{"formula": "4H-zinc sulfide", "case": "P63mc starting geometry (form 2)", "xc": "GGA-PBE", "calculated band gap [eV]": 2.0, "observed": "band gap 3.85 eV (4H)"}
{"formula": "orthorhombic TaNbO5", "sg": "Pmn21, #31", "case": "uniaxial ε_[010] = +1%, ε_⊥ = 0", "xc": "LDA", "calculated band gap [eV]": 2.1}
{"formula": "orthorhombic PdSn", "sg": "Pnma, #62", "xc": "r²SCAN+rVV10", "calculated band gap [eV]": 0.0, "observed": "band gap 0 eV (B31, a metal, no gap)"}
{"formula": "trigonal Rb2PtC2", "sg": "P-3m1, #164", "xc": "LDA", "calculated band gap [eV]": 1.1}
{"formula": "SnSi2O6", "sg": "C222", "xc": "HSE", "calculated band gap [eV]": 5.4}
{"formula": "tetragonal LuTiAl2O6", "sg": "P4/mmm, #123", "xc": "GGA-PBEsol", "calculated band gap [eV]": 0.0}
{"formula": "Zn2SnSiO6", "sg": "R3", "xc": "HSE06@PBE", "calculated band gap [eV]": 4.2}
{"formula": "monoclinic GaAl3B2As6", "sg": "Cm, #8", "xc": "HSEsol", "calculated band gap [eV]": 1.0}